crystal; symmetry; method; net spin moment [μ_B/atom]
Cu2NiPdSr4; P-6m2; r2SCAN; 0.00
Tl3NbS4; I-43m; r²SCAN+rVV10; 0.00
Ca2Cu3Ga; Cm; r2SCAN; 0.00
F4SSn3; R3; r2SCAN; 0.00
CLiNS; Pnma; r2SCAN; 0.00
KSiPTe; Cc; r²SCAN+rVV10; 0.00
AlNbO6PbSr; Imm2; r2SCAN; 0.00
Bi2SnTe2; I4/mmm; r2SCAN; 0.00